Calculated properties

Within r2SCAN+rVV10, LiVS₂ (P31m) is found to have a shear modulus of 46 GPa and a Young's modulus of 113 GPa.
Within DFT (r2SCAN), NiCu₂Zn (I4/mmm) (spin-orbit: if heavy) is found to have a phonon-limited resistivity at 300 K along the best direction in r2SCAN, with any correction for spin-orbit coupling of 3.59 μΩ cm, a ratio of the highest to the lowest resistivity by direction in r2SCAN, with any correction for spin-orbit coupling of 1.06, a phonon-limited resistivity at 77 K by Ziman's formula in r2SCAN, with any correction for spin-orbit coupling of 0.55 μΩ cm, a rise of the phonon-limited resistivity with temperature at 300 K in r2SCAN, with any correction for spin-orbit coupling of 0.364 % per K, a Drude lifetime of the electrons at 300 K in r2SCAN, with any correction for spin-orbit coupling of 25.7 fs and a plasma energy in r2SCAN, with any correction for spin-orbit coupling of 7.15 eV.
Within r2SCAN+U+rVV10, 2H-BaNiO₃ (P6₃/mmc) is found to have an electrons' least distance to the next band, among the states near their edge of 0.00 eV, an electron mass in the lightest direction of 1.19 mₑ, an electron mass in the heaviest direction of 3.09 mₑ, a distance from the electrons' edge to the other spin's of 0.00 eV, an electrons' distance to the next band at their edge of 0.28 eV and a holes' least distance to the next band, among the states near their edge of 0.00 eV.
La2NiS (Cmcm) was studied in r2SCAN, with independent particles, where its film's extinction coefficient k at 248 nm equals 1.39 and its film's refractive index n at 248 nm equals 1.88.
Within r2SCAN+rVV10, the (201) PbSn₂GeTe₄ surface (Cm) is found to have a surface energy of 0.38 J/m².
ScAlBr₆ (C2) was studied in r2SCAN+rVV10, where its net moment equals 0.00 μB per atom.
CaBe₂V₂O₈ (P3̄) (temperature: 300) was studied in Boltzmann equation in PET-MAD, on a structure that the potential relaxed and DFT didn't, where its mean lattice thermal conductivity at 300 K by the Boltzmann equation in a learned potential equals 8.27 W/(m K), its lattice thermal conductivity in its best direction at 300 K by the Boltzmann equation in a learned potential equals 9.08 W/(m K), its lattice thermal conductivity in its worst direction at 300 K by the Boltzmann equation in a learned potential equals 6.65 W/(m K), its ratio of the best direction's lattice thermal conductivity to the worst's at 300 K by the Boltzmann equation in a learned potential equals 1.37, its mean lattice thermal conductivity with one isotope of each element at 300 K by the Boltzmann equation in a learned potential equals 8.30 W/(m K) and its mean width of the phonons, as a share of their frequency, at 300 K by the Boltzmann equation in a learned potential equals 1.27 %.
LiAl₃O₄(OH)₂ (R3m) was studied in DFT (r2SCAN), where its net moment equals 0.00 μB per atom.
Li₃LuAt₆ (P312) (wavelength: 193) was studied in HSE06 with independent particles, at long wavelengths, where its long-wave refractive index by independent particles on HSE06's bands equals 2.23 and its long-wave birefringence by independent particles on HSE06's bands equals 0.003.
Within strained cells' stresses (r2SCAN+rVV10), AgAuSiSe₃ (P2₁/c) is found to have a longitudinal modulus, as AMSET was given it of 35 GPa.
Within DFT (r2SCAN), Sc₃InO₆ (R3̄) is found to have a volume of 12.3 Å³ per atom.
Within DFT (r2SCAN), HfTaCo₂SnBi (P4̄m2) is found to have a volume of 18.3 Å³ per atom.